Formula & Space group & System & measured & Functional & Result \\
\hline
monoclinic Ba$_5$B$_4$O$_{10}$F$_2$ & C2/c & point defect Ge$_{\mathrm{B}}$ (site 2 of 2), site fraction 1/8 & - & HSE06 hybrid DFT & theoretical maximum gap around the Fermi energy 2.452 eV; theoretical highest occupied to lowest unoccupied eigenvalue gap 2.162 eV; total magnetic moment per cell 1 Bohr magnetons; highest spin moment of any atom 0.142 Bohr magnetons \\
triclinic Ga$_4$Al$_3$P$_2$As$_5$ & P1 & point defect Ge$_{\mathrm{P}}$ (next to 2 Al and 2 Ga), site fraction 1/4 & - & HSE06 hybrid DFT & theoretical maximum gap around the Fermi energy 1.712 eV; theoretical highest occupied to lowest unoccupied eigenvalue gap 0.000 eV \\
stibnite (Sb$_2$S$_3$) & - & point defect Ni$_{\mathrm{Sb}}$ (5-fold site), site fraction 1/16 & undoped Sb2S3 (Pnma): band gap = 1.7 eV (0 K) & DD-r²SCANH & theoretical maximum gap around the Fermi energy 0.601 eV; theoretical highest occupied to lowest unoccupied eigenvalue gap 0.601 eV; total magnetic moment per cell 1 Bohr magnetons; highest spin moment of any atom 0.802 Bohr magnetons \\
tetragonal ordered GaAs$_{0.8}$Sb$_{0.2}$ & I$\bar{4}$ & point defect Zn$_{\mathrm{Ga}}$ (next to 4 As), site fraction 1/20 & - & HSE06 hybrid DFT & theoretical maximum gap around the Fermi energy 1.101 eV; theoretical highest occupied to lowest unoccupied eigenvalue gap 0.000 eV \\